Simulation summary

Sr-deficient perovskite SrHfO₃ with 1 Sr-site vacancy and 2 Sr-site Gd per 8 f.u. (unstressed, most stable arrangement identified, Pm space group) was studied in r²SCAN+rVV10 (remark: not checked against measurements), where its mean bond distance around Sr equals 2.628 Å, its d_min of Sr bonds equals 2.433 Å, its effective coordination number (ECN) of strontium equals 7.6, its maximum displacement of strontium atoms from their ideal sites equals 0.26 Å, its mean bond distance around Gd equals 2.459 Å and its d_min of Gd bonds equals 2.318 Å.
Within r²SCAN+rVV10, perovskite SrZrO3 with 1 Bi for Sr and 1 Li for Sr in 8 formula units (lowest arrangement found, stress-free, space group Pm) (remark: not checked against measurements; another form of the cell is lower in this method) is found to have a mean bond distance around Sr of 2.639 Å, a d_min of Sr bonds of 2.456 Å, an effective coordination number (ECN) of strontium of 7.6, a maximum displacement of strontium atoms from their ideal sites of 0.27 Å, a mean bond distance around Li of 2.129 Å and a d_min of Li bonds of 2.071 Å.